DFT results

WC predicts that tetragonal BeCd2HgTe4 (I-42m) (remark: doubtful: it includes the strain energy of another functional's geometry) has a BeCd3Te4–BeHg3Te4 mixing energy (I-42m endmembers as reference) of 0.436 meV atom⁻¹.